alpha-MnMoO4 in C2/m | r2SCAN+U, with HSE06's ε∞ | highest zone-centre vibrational frequency including the LO shift: 992 cm⁻¹ | highest principal index of refraction: 1.97
cubic Mg₃MnS₄ in P4̄3m | r2SCAN, with HSE06's ε∞ | highest zone-centre vibrational frequency including the LO shift: 420 cm⁻¹
monoclinic CaLaFeTaO₆ in Pc | r2SCAN+U, with HSE06's ε∞ | highest zone-centre vibrational frequency including the LO shift: 765 cm⁻¹
scheelite-type YCrO₄ | r2SCAN+U, with HSE06's ε∞ | highest zone-centre vibrational frequency including the LO shift: 918 cm⁻¹ | highest principal index of refraction: 2.17